DFT results

Calculations on Fe$_4$Al$_3$(001) [I4/mmm] (9.8 Å thick film) with GGA-PBEsol (remark: doubtful) yield a near-E$_F$ spin polarization of -26.53 %. Calculations on ErTl(110) [Pm$\bar{3}$m] (10.6 Å thick film) with GGA-PBEsol yield a near-E$_F$ spin polarization of -86.89 % and a maximum site-projected spin moment of 2.425 μB. Calculations on a titanium dopant on a ruthenium site (Ti$_{Ru}$) in BiRuF$_6$ [R$\bar{3}$] (on 1 of 4 sublattice sites) with GGA-PBEsol (remark: doubtful: two programs disagree under PBEsol) yield a near-E$_F$ spin polarization of -64.29 % and a cell spin magnetic moment of 2 μB. With r²SCAN, we obtain for YMnAu$_4$(110) [P4/mmm] (7.5 Å thick film) (remark: doubtful) a near-E$_F$ spin polarization of -28.42 %. Calculations on a (001) film of FeRh2Al8 (about 11 Å thick (on the ordered crystal's own axes), with Ga for the outermost Al) with HISS (remark: doubtful) yield a near-E$_F$ spin polarization of 7.85 %. With rev-vdW-DF2, we obtain for TiCr$_3$Te$_8$ [R$\bar{3}$m] (remark: doubtful: differences from other cells or methods may come from unequal k-meshes, smearings or other settings) a near-E$_F$ spin polarization of 39.13 %. With r2SCAN+rVV10, we obtain for neutral nickel on the silicon site (Ni$_{Si}$) (9-fold site) in HfNi$_6$Si$_4$ [P$\bar{6}$m2] (simulation box of 33 atoms) a near-E$_F$ spin polarization of -14.03 %, a cell spin magnetic moment of 1.073 μB and a maximum site-projected spin moment of 0.907 μB. Calculations on FeCoGa(100) [I4mm] (5.7 Å thick film) with GGA-PBEsol (remark: doubtful) yield a near-E$_F$ spin polarization of -49.58 %. With WC, we obtain for TiAu$_3$Zn$_2$(110) [P4/mmm] (8.6 Å thick film) (remark: doubtful) a near-E$_F$ spin polarization of 8.20 %. Calculations on MnFe$_2$Co(110) [Pmm2] (10.2 Å thick film) with HSE (remark: doubtful) yield a near-E$_F$ spin polarization of -6.33 %. Calculations on a neutral palladium-site vacancy (v$_{Pd}$) (site 3 of 3) in V$_3$Pd$_5$ [Cmmm] (simulation box of 32 atoms) with r2SCAN+D3(BJ) yield a near-E$_F$ spin polarization of 31.28 % and a maximum site-projected spin moment of 1.765 μB. Calculations on Mg$_2$FeGa$_3$(010) [Cmcm] (8.5 Å thick film) with HSE (remark: doubtful) yield a near-E$_F$ spin polarization of 4.22 %. With GGA-PBEsol, we obtain for hcp erbium metal(10$\bar{1}$0) (6.1 Å thick film) a near-E$_F$ spin polarization of -76.92 % and a maximum site-projected spin moment of 2.512 μB. Calculations on Hf$_5$Fe$_4$Ga [P4/mmm] with r²SCAN (remark: doubtful) yield a near-E$_F$ spin polarization of 23.05 %, a VRH shear modulus G of 67.93 GPa, a Young's modulus (Voigt–Reuss–Hill average) of 162.2 GPa, a second-order elastic constant C$_{11}$ of 173.0 GPa, a second-order elastic constant C$_{12}$ of 31.38 GPa and a second-order elastic constant C$_{13}$ of 52.28 GPa. Calculations on an indium dopant on a germanium site (In$_{Ge}$) in Co$_2$AlGe [P4/mmm] (on 1 of 8 sublattice sites) with GGA-PBEsol yield a near-E$_F$ spin polarization of 8.80 %, a cell spin magnetic moment of 8.498 μB and a maximum site-projected spin moment of 0.611 μB. Calculations on a copper dopant on an iron site (Cu$_{Fe}$) in Sr$_2$FeNiO$_6$ [Fm$\bar{3}$m] (on 1 of 4 sublattice sites) with WC (remark: doubtful) yield a near-E$_F$ spin polarization of -38.81 % and a cell spin magnetic moment of 15.9 μB. Calculations on RhCo(110) [I4$_1$/amd] (5.1 Å thick film) with GGA-PBEsol (remark: doubtful) yield a near-E$_F$ spin polarization of -11.20 %. With GGA-PBEsol, we obtain for a film with its surfaces parallel to the (100) planes of VTaC$_2$ (ca. 13 Å thick, outermost vanadium exchanged for chromium) (remark: doubtful) a near-E$_F$ spin polarization of 13.83 % and a maximum site-projected spin moment of 0.603 μB. Calculations on a copper dopant on a chromium site (Cu$_{Cr}$) in WCrMn$_4$ [F$\bar{4}$3m] (on 1 of 4 sublattice sites) with HISS yield a near-E$_F$ spin polarization of 41.04 %, a cell spin magnetic moment of 57 μB and a maximum site-projected spin moment of 3.451 μB. Calculations on the neutral Ag vacancy (site 2 of 2) in Ag2MnAlS4 [I-4, no. 82] (supercell size: 32 atoms) with r2SCAN+rVV10 yield a near-E$_F$ spin polarization of 91.87 %, a cell spin magnetic moment of 15 μB and a maximum site-projected spin moment of 3.915 μB. Calculations on CrGa$_2$Sb$_2$(010) [Ibam] (11.7 Å thick film) with TASK (remark: doubtful) yield a near-E$_F$ spin polarization of 42.03 %. With LDA, we obtain for Rh$_3$Co$_4$(11$\bar{2}$0) [R$\bar{3}$m] (6.5 Å thick film) (remark: doubtful) a near-E$_F$ spin polarization of -20.41 %. With WC, we obtain for CrMn$_2$Si(110) [P4/mmm] (3.9 Å thick film) (remark: doubtful) a near-E$_F$ spin polarization of -50.61 % and a maximum site-projected spin moment of 2.029 μB. With r2SCAN+rVV10, we obtain for a manganese dopant on a titanium site (Mn$_{Ti}$) in ZrTi$_2$TaGe$_2$ [P4mm] (on 1 of 8 sublattice sites) a near-E$_F$ spin polarization of 6.33 %, a cell spin magnetic moment of 1.366 μB and a maximum site-projected spin moment of 1.914 μB. With HSE, we obtain for MnPdP(100) [P4/nmm] (7.3 Å thick film) a near-E$_F$ spin polarization of 2.09 % and a maximum site-projected spin moment of 4.117 μB. Calculations on Fe$_3$Co$_2$Pd(110) [P4/mmm] (5.8 Å thick film) with r²SCAN (remark: doubtful) yield a near-E$_F$ spin polarization of -54.37 %. Calculations on an atomically thin sheet of ZrVSnSe$_6$ [Cm] (thickness of 2 layers) with rVV10 (remark: doubtful) yield a near-E$_F$ spin polarization of 55.92 %. With r²SCAN, we obtain for ordered Hf$_{0.8}$Zr$_{0.2}$Co(110) [P4/mmm] (8.8 Å thick film) a near-E$_F$ spin polarization of 5.11 %. With r²SCAN, we obtain for the (10-10) surface of EuCdSn [P63mc] (4.2 Å film) a near-E$_F$ spin polarization of 69.46 % and a maximum site-projected spin moment of 6.555 μB. Calculations on a manganese dopant on a vanadium site (Mn$_{V}$) (site 1 of 3) in Ti$_5$V$_3$Al$_2$N$_6$ [P3m1] (11.1% Mn substitution) with r2SCAN+rVV10 (remark: doubtful) yield a near-E$_F$ spin polarization of 6.70 %, a cell spin magnetic moment of 5.332 μB and a maximum site-projected spin moment of 3.723 μB. Calculations on Mg substituting for Pt in L12 PtNi3 [Pm-3m] (1 in 8) with GGA-PBEsol (remark: doubtful: the average over energy may be far from the value at the Fermi level itself, and can even change the other way) yield a near-E$_F$ spin polarization of -51.25 %. With r²SCAN, we obtain for La$_6$AlCrO$_2$ [Fm$\bar{3}$m] a near-E$_F$ spin polarization of -1.65 %, a VRH shear modulus G of 33.31 GPa, a v$_t$ (polycrystal) of 2.343 km/s and a Debye temperature from elastic constants of 262.9 K.